Task: estimate the r2SCAN+SOC result for Tc₂CaSr₃N₆ [#164].
Answer: spin splitting of the valence band 0.00 meV, k-linear spin-splitting coefficient of the valence band 0.00 eV Å, spin-orbit-induced spin splitting in the conduction band 0.00 meV and linear spin-splitting coefficient of the conduction band 0.00 eV Å